DFT results

1. orthorhombic VNbTi2Se8 in Pmmm, No. 47: PBE computed E_g 0.00 eV
2. Ba2AuScCl8 in P4mm: PBE computed E_g 0.00 eV
3. trigonal lanthanum(III) oxide (La2O3) in P-3m1, No. 164: GW (G0W0 from PBE) computed E_g 5.34 eV; vs experiment: band gap = 6.0 eV (indirect, approximate)
4. cubic aluminium arsenide (AlAs) in F-43m, No. 216, fixed AlP cell: PBE+D3 computed E_g 1.24 eV; vs experiment: unstrained AlAs (F-43m): band gap = 2.16 eV (298 K)
5. rhombohedral Al2LuLaO6 in R32, No. 155: PBEsol computed E_g 4.73 eV
6. NbWMo2 in Cmm2, +3% uniaxial strain along [100]: PBEsol computed E_g 0.00 eV
7. Fe2PCl, isolated sheet, uniaxial ε = +1% along the shortest lattice translation: LDA (VWN) computed E_g 0.00 eV
8. trigonal AlB2P2As in P3m1, No. 156, (10-10) biaxial strain, ε = +3%: PBE computed E_g 0.00 eV
9. monoclinic MoWTe4 in Cm, No. 8: GW (G0W0 from PBE) computed E_g 1.02 eV
10. rhombohedral silver indium ditelluride (AgInTe2) in R3m, No. 160, (11-20) biaxial strain, ε = -1.6%: AM05 computed E_g 0.00 eV; vs experiment: unstrained AgInTe2 (chalcopyrite, I-42d): band gap = 0.96 eV
11. trigonal Y2LuLaO6 in P3m1, No. 156, (0001) biaxial strain, ε = -1.5%: rev-vdW-DF2 computed E_g 3.87 eV
12. monoclinic Pb4S3Se in Pm, No. 6: GLLB-SC computed E_g 0.83 eV